When intermetallic ZnIn8 (I4/mmm) is calculated with PBEsol, the formation energy is 0.04 eV/atom.
When the palladium platinum germanide PdPtGe (P4/nmm) is calculated with PBEsol, the formation energy is -0.48 eV/atom.
We ran LDA on HfNbCSn (P63mc) (remark: doubtful: it includes the strain energy of another functional's geometry) and found that its formation energy is -0.69 eV/atom.
When the scandium indium nitride ScIn2N3 (P-3m1) is calculated with MACE-MPA-0 (machine-learned potential), the formation energy is -0.47 eV/atom.